Simulation summary

When InGaP2 (space group P-4m2) (in the unit cell of InGaAs2) is calculated with PET-OMAD-S (machine-learned potential), the VRH shear modulus G is 33.00 GPa, the Hill Young's modulus EH is 78.17 GPa, the c11 is 92.04 GPa, the c12 is 7.15 GPa, the c13 is 24.16 GPa and the c33 is 76.49 GPa.
When 2H-SiGe (initialized in the wurtzite phase) is calculated with GFN1-xTB (tight binding), the volume is 23.2 Å^3/atom.
When Zr2CO (space group R-3m) is calculated with PBEsol, the volume is 12.3 Å^3/atom.
When HfZr3O8 (space group C222) (under biaxial strain of +0.75% in the (001) plane) is calculated with PBE, the strain energy per atom is 0.853 meV atom⁻¹ and the mean in-plane stress σ∥ (positive = tensile) is 1.281 GPa.
When Ag2PdBr4 (space group P4/mmm) (in the unit cell of K2PdBr4) is calculated with PBEsol, the computed band-gap energy is 0.80 eV.
When Ga2AlAs3 (space group R3) is calculated with PET-OMat-S (machine-learned potential), the c44 is 32.85 GPa, the isotropic Poisson ratio (VRH) is 0.240, the empirical Vickers hardness estimate is 5.860 GPa, the longitudinal wave velocity of the polycrystalline aggregate is 4.983 km s⁻¹, the S-wave velocity of the polycrystalline material is 2.916 km s⁻¹ and the θD from elastic constants is 335.0 K.
When zirconia (space group P4_2/nmc) (under biaxial strain of +3% in the (001) plane) is calculated with mBJ, the computed smallest valence-to-conduction band gap at the same k-point is 4.561 eV. Experiment gives ZrO2 (tetragonal, P42/nmc) a smallest direct gap of 5.87 eV (film, nanostructure, 5 nm layers in Al2O3 nanolaminate, Al2O3 absorption subtracted, optical transmission and reflection).
When CsCl-type AuMg (ε_[001] = +3.6%, uniaxial) is calculated with PBE (remark: without LO-TO splitting), the highest phonon wavenumber at q = 0 (without LO–TO splitting) is 190 1/cm.
When InGa2Sb3 (space group P3m1) is calculated with LDA (remark: without LO-TO splitting), the highest phonon wavenumber at q = 0 (without LO–TO splitting) is 219 1/cm.
When Ga4P2AsSb (space group Cm) is calculated with GFN1-xTB (tight binding), the incompressibility is 62 GPa.
We ran PBE+D3(BJ) on WMoS3Te (space group P3m1) (under biaxial strain of +1.6% in the (0001) plane) and found that its volume is 19.4 Å^3/atom.
We ran r2SCAN on FeCo5Pd2 (space group P3m1) and found that its magnetic moment is 1.54 Bohr magnetons per atom.
We ran PBEsol on rhodium ditelluride (space group Pnnm) (ε_[010] = +1%, uniaxial) and found that its maximum first-shell Te–neighbour separation r_max is 2.965 Å and its ⟨ε⊥⟩ is -0.322 %.
We ran GW (G₀W₀@PBE) on indium(I) iodide (space group Cmcm) and found that its computed smallest valence-to-conduction band gap at the same k-point is 1.847 eV.
When an isolated sheet of NbSSe is calculated with PBEsol (remark: doubtful), the work function is 5.85 eV.
When hexagonal-diamond germanium (space group P6_3/mmc) (under biaxial strain of -0.75% in the (0001) plane) is calculated with Tersoff (force field), the strain energy per atom is 1.477 meV atom⁻¹ and the mean in-plane stress σ∥ (positive = tensile) is -1.415 GPa.
When Mg2SnSiO6 (space group R3) is calculated with PBE (remark: doubtful), the direction-averaged hole mass mh (harmonic mean) is 2.153 mₑ.
When Al5P3As2 (space group I-4m2) is calculated with GFN1-xTB (tight binding), the volume is 21.5 Å^3/atom.
When Mg3ZnO4 (space group R-3m) is calculated with rigid-ion Morse (force field) (remark: without LO-TO splitting), the highest phonon wavenumber at q = 0 (without LO–TO splitting) is 717 1/cm.
When otavite (cadmium carbonate) (-3.6% biaxial (10-10) strain at constant perpendicular cell length) is calculated with PBE, the lowest ω_opt(Γ) (< 0 if imaginary) is 63.09 1/cm, the mean electronic dielectric constant ε∞ is 3.331 and the zero-frequency electronic refractive index (directional average) is 1.825. In the lab, unstrained CdCO3 (otavite, calcite type, R-3c) shows a refractive index of 1.612 (at 589 nm, along c).
We ran PBE on KMnH3 (space group Pm-3m) (magnetic moments reversed on every other (111) plane) (remark: doubtful: it includes the strain energy of another functional's geometry) and found that its total energy relative to the ferromagnetically initialized calculation is -81.16 meV per Mn atom.
We ran revPBE on dinickel germanide (space group P6_3/mmc) and found that its formation energy from the elements is -0.26 eV/atom. Experimentally, Ni2Ge (Pnma) has a formation enthalpy of -26.3 kcal/mol (298 K).
We ran PBE+D3(BJ) on AuAlTeSe (space group Pmm2) (pressure: 8 GPa) and found that its maximum first-shell Te–neighbour separation r_max is 2.744 Å and its ΔV/V0 is -13.25 %.
When CdZnTe2 (space group P-4m2) is calculated with PBE (remark: doubtful), the static k value is 12.7.
We ran LDA on Mo2CoS4 (space group C2/m) (under biaxial strain of +1% in the (010) plane) and found that its N(E) within ~0.2 eV of EF is 0.527 states/eV per atom.
We ran PW91 on Sc3AlN4 (space group R-3m) (under biaxial strain of +1.5% in the (10-10) plane) and found that its computed band-gap energy is 0.30 eV.
When ScPb2TaO6 (space group Pmm2) (uniaxial ε_[001] = +2%, ε⊥ = 0) is calculated with HSEsol, the computed band-gap energy is 3.61 eV.
When KScSn2O6 (space group Amm2) is calculated with r2SCAN, the computed smallest valence-to-conduction band gap at the same k-point is 2.922 eV.
We ran PBE+D3(BJ) on PbCdTe2 (space group R3m) and found that its CBM effective mass is 0.35 mₑ.
We ran LDA on CoHg5O6 (space group P3m1) and found that its computed band-gap energy is 0.00 eV.
We ran GFN1-xTB (tight binding) on AlB3N4 (space group Imm2) (remark: doubtful: it relaxed to a cell whose proportions differ from the given one's by over 8%) and found that its volume is 11.6 Å^3/atom.
We ran PET-OMAD-S (machine-learned potential) on GaBPSb (space group R3m) and found that its volume is 18.9 Å^3/atom.